PBEsol predicts that Sr2Zn2In2GaSn3 in C2 has a bulk modulus of 48 GPa.
HSE06 gives MgCd2SeSTe in Cm (+3% biaxial strain in the (001) plane, other dimensions held) a computed smallest direct gap of 1.802 eV, an energy relative to the unstrained cell of 16.30 meV/atom and a mean in-plane stress, positive in tension of 2.831 GPa.
r2SCAN gives PbSi₇C₂Ge₆ in Imm2 (+0.8% uniaxial strain along [001]) a lattice constant a of 7.370 Å, a lattice constant b of 7.544 Å, a lattice constant c of 10.92 Å, a density of 4.725 g/cm³, a mean distance to the nearest neighbour of 2.199 Å and a shortest distance from Si to its first shell of neighbours of 1.979 Å.
LDA predicts that Hg₂Cd₃S₄Se in R3m has a volume of 25.2 Å³/atom.
HSE06+D3(BJ) gives ZrSn2S4Se2 in P3m1 (-1.5% uniaxial strain along [11-20]) a lowest optical phonon at the zone centre (negative if imaginary) of 26.65 cm⁻¹.
MN12-SX gives Be₂Zn₄S₂TeSe₃ in C2 a computed smallest direct gap of 2.725 eV.
r2SCAN predicts that SrAl₄S₇ in C2/c (+2% uniaxial strain along [010]) has a lattice constant a of 16.36 Å, a lattice constant b of 11.11 Å, a lattice constant c of 6.800 Å, a density of 2.354 g/cm³, a mean distance to the nearest neighbour of 2.295 Å and a shortest distance from Sr to its first shell of neighbours of 2.943 Å.
WC gives PbH₂CdO₂Cl₂ in P3m1 a computed smallest direct gap of 3.102 eV.
HSE06 gives Ca₂SrWO₆ in C2/m (remark: without LO-TO splitting) a top optical phonon of 826 cm-1.
r²SCAN-L gives PdPt₂Sb₂ in R3̄m (+2% uniaxial strain along [1-100], other dimensions held) a density of states within about 0.2 eV of the Fermi level of 0.385 states/eV per atom.
OFR2 gives GeSn₂S₃Se₃ in R3 a mean electron mass of 0.38 m_e.
PET-OMat-S (machine-learned potential) gives HfAuAl in P6̄2m a shear modulus (Hill average) of 59.55 GPa, a Young's modulus (Hill average) of 155.3 GPa, an energy relative to the F-43m structure of -52.04 meV/atom, a Poisson's ratio (Hill average) of 0.304, a longitudinal speed of sound in a polycrystal of 4.179 km/s and a transverse speed of sound in a polycrystal of 2.219 km/s.
PET-OMAD-S (machine-learned potential) gives BaSrPBr in R3m a lowest optical phonon at the zone centre (negative if imaginary) of 58.94 cm⁻¹, a mean lattice thermal conductivity at 300 K of 1.172 W/(m K), a lattice thermal conductivity across the c axis at 300 K of 1.400 W/(m K), a lattice thermal conductivity along the c axis at 300 K of 0.715 W/(m K) and a mean lattice thermal conductivity at 300 K with a single isotope of each element of 1.175 W/(m K).
LDA gives Sb2SSe2 in C2/m (remark: doubtful) a hole mass (harmonic mean over directions) of 0.291 m_e.
In experiments on BaTiO3 (P4mm), the electronic permittivity is 5.4. In experiments on BaTiO3 (perovskite), the refractive index is 2.4 (single crystal, n0). r2SCAN gives rhombohedral BTO a lowest optical phonon at the zone centre (negative if imaginary) of 170.6 cm⁻¹, a mean electronic relative permittivity of 5.246 and a long-wavelength refractive index (mean over directions) of 2.290.
r2SCAN predicts that Nb₃B₄ in Immm (+3% shear strain between [010] and [001]) has a mean distance to the nearest neighbour of 2.061 Å, a shortest distance from B to its first shell of neighbours of 1.809 Å and a longest distance from B to its first shell of neighbours of 1.842 Å.
r2SCAN predicts that KNa₂P in Immm has a mean electronic relative permittivity of 5.779 and a long-wavelength refractive index (mean over directions) of 2.404.
r2SCAN gives LiScAuAl in F4̄3m (on the lattice of LiScAuGa) a mean distance to the nearest neighbour of 2.763 Å and a mean distance from the Al site to its 8 nearest neighbours of 2.763 Å.
HSE06 predicts that Ga2AlAs3 in P3m1 (at 2 GPa) has a computed band gap of 1.86 eV.
rVV10 predicts that Cd₄SSeTe₂ in Pmm2 has a density of states within about 0.2 eV of the Fermi level of 0.361 states/eV per atom.
PET-OMat-S (machine-learned potential) gives PbCdSn₂Te₄ in C2/m an energy of formation of -0.32 eV/atom.
HSE06 predicts that Sc₄GeSe₂S in P2/m has a computed band gap of 0.00 eV.
PBEsol gives CdZn₄Se₂Te₃ in R3m (+2% uniaxial strain along [1-100]) (remark: without LO-TO splitting) a top optical phonon of 222 cm-1.
r2SCAN gives Ta₄Pt in Fmmm a lattice constant a of 3.579 Å, a lattice constant b of 4.386 Å, a lattice constant c of 22.19 Å, a density of 17.52 g/cm³, a mean distance to the nearest neighbour of 2.783 Å and a mean distance from Ta to its 14 nearest neighbours of 3.040 Å.